First-principles data

The (110) surface of rock-salt BaSe in Fm-3m (18.9 Å film) was studied in PBE+D4, where its calculated min. direct gap equals 1.722 eV. Experimentally, bulk BaSe (NaCl structure, Fm-3m) has a smallest direct gap of 3.66 eV (2 K, at X).